Calculated properties

At the PBEsol level, HfNiSi4 (R-3m) shows an average DOS within approximately ±0.2 eV of the Fermi level of 0.325 states/eV per atom.